Simulation summary

Crystal	Space group	Case	Method	Remark	Result
monoclinic HfO₂	P2₁/c, no. 14	N–Mg complex (N_O–Mg_Hf), charge +2, at a 3-fold site of O, C1 symmetry, local vibrational mode: the 2nd highest of 2, an asymmetric O-N-O stretch	RPBE at r2SCAN's lattice	its lab check passed, but had no case like this	mode frequency (harmonic) 865 cm⁻¹
fully passivated Ge(100)-2×1 with one OH on each dimer atom along one side of the row and one H on each along the other	-	band of the Si-O stretch of O bonded to Ge and Si (mixed with the Ge-O stretch of O bonded to Ge and Si; one mode per cell) at the reacting site after the step O-H* + SiMe3(NMe2) → O-SiMe3* + HNMe2, 1.3 nm² supercell	PBEsol	the product may have lower forms	harmonic normal-mode frequency 865 cm⁻¹
diamond cubic Si	Fd3̄m, no. 227	O–F complex (Oᵢ–Fᵢ), charge -1, Cs symmetry, local vibrational mode: the 2nd highest of 2	PBEsol at r2SCAN's lattice	-	harmonic wavenumber for a supercell of 64 lattice sites with single-k-point sampling 644 cm⁻¹
HfZrO₄ (hafnium zirconium oxide)	Pc, no. 7	Si–C complex (Si_Hf–C_O), polar orthorhombic phase, Hf and Zr in alternate (001) planes, charge +4, at a 4-fold site of O, C1 symmetry, local vibrational mode: the 2nd highest of 5, mainly a stretch of O-C	r2SCAN	its lab check passed, but had no case like this	mode frequency (harmonic) 1397 cm⁻¹; harmonic frequency with ¹³C substituted for ¹²C at the defect C atom 1360 cm⁻¹; harmonic wavenumber after ¹⁶O → ¹⁸O isotopic substitution of one oxygen atom 1.28 Å from the defect's carbon 1373 cm⁻¹
gaseous IrHF2⁺	-	quartet, cation of: difluorohydridoiridium	ωB97X-D3(BJ)	-	harmonic wave number ν̃ of vibration 1 of 6 in order of increasing energy 159 cm⁻¹; harmonic wave number ν̃ of vibration 2 of 6 in order of increasing energy 191 cm⁻¹; harmonic wave number ν̃ of vibration 3 of 6 in order of increasing energy 684 cm⁻¹; harmonic wave number ν̃ of vibration 4 of 6 in order of increasing energy 783 cm⁻¹; harmonic wave number ν̃ of vibration 5 of 6 in order of increasing energy 797 cm⁻¹; harmonic wave number ν̃ of vibration 6 of 6 in order of increasing energy 2390 cm⁻¹
clean GaN(0001)-2×2 with Ga adatoms	-	band of the wag of H bonded to two Ga (mixed with the bend of GaH bonded to three N; one mode per cell) at the reacting site after the step H2(g) → H* + H* (at an adatom and the nearest rest atom (bare Ga and bare Ga)), 1.0 nm² cell	PBEsol	the product may have lower forms; less sure, as it couples to atoms that were held	harmonic normal-mode frequency 563 cm⁻¹
gaseous PtOBr⁻	-	triplet, anion of: bromooxoplatinum	ωB97X-D3(BJ)	-	harmonic wave number ν̃ of vibration 1 of 4 in order of increasing energy 125 cm⁻¹; harmonic wave number ν̃ of vibration 2 of 4 in order of increasing energy 126 cm⁻¹; harmonic wave number ν̃ of vibration 3 of 4 in order of increasing energy 229 cm⁻¹; harmonic wave number ν̃ of vibration 4 of 4 in order of increasing energy 848 cm⁻¹
gaseous RhOBr⁺	-	quartet, cation of: bromooxorhodium	ωB97X-D3(BJ)	a ground state's spin is unsure	harmonic wave number ν̃ of vibration 1 of 3 in order of increasing energy 175 cm⁻¹; harmonic wave number ν̃ of vibration 2 of 3 in order of increasing energy 285 cm⁻¹; harmonic wave number ν̃ of vibration 3 of 3 in order of increasing energy 968 cm⁻¹
a-SiO₂ (4.1 OH/nm²)	-	band of the symmetric C-H stretch of CH3 bonded to C (mixed with the antisymmetric C-H stretch of CH3 bonded to N; one mode per cell) at the reacting site after the step O-H* + O-Hf(NEtMe)3* → (O)2Hf(NEtMe)2* + HNEtMe (earlier: Hf(NEtMe)4 binds at O-H and loses NEtMe as HNEtMe), 1.5 nm² supercell	rev-vdW-DF2	such values missed their lab check in r2SCAN+rVV10; one small patch, and a learned potential made the glass; the product may have lower forms	harmonic normal-mode frequency 2939 cm⁻¹
sinoite (Si₂N₂O)	-	H in an interstitial position (Hᵢ), charge -1, C1 symmetry, local vibrational mode: the 2nd highest of 2, a bend or wag of H across its bond to Si	r2SCAN	may lie within the host's longitudinal optical band	mode frequency (harmonic) 1272 cm⁻¹
β-phase Si₃N₄ (0001) surface with areal densities of 6.0 NH₂/nm² and 6.0 NH/nm²	-	gain peak (mostly the bend of NH bonded to two Si) in the infrared difference spectrum (after less before, reacting groups only, field normal to the surface, 20 cm-1 line width) of the step N-H* + SiMe3(NMe2) → N-SiMe2(NMe2)* + CH4, 1.5 nm² supercell	r2SCAN+rVV10	such values missed their lab check in r2SCAN+rVV10; the product may have lower forms	harmonic normal-mode frequency 1257 cm⁻¹
zircon-type HfSiO₄	-	H–N complex (Hᵢ–N_O), charge 0, C1 symmetry, local vibrational mode: the 2nd highest of 3, a bend or wag of H across its bond to N	r2SCAN	may lie within the host's longitudinal optical band	mode frequency (harmonic) 1159 cm⁻¹; localised-mode wavenumber in the harmonic approximation for ¹⁵N rather than ¹⁴N on the defect's N site 1154 cm⁻¹; harmonic LVM frequency ω with one ³⁰Si instead of ²⁸Si at a distance of 1.70 Å from the defect N atom 1158 cm⁻¹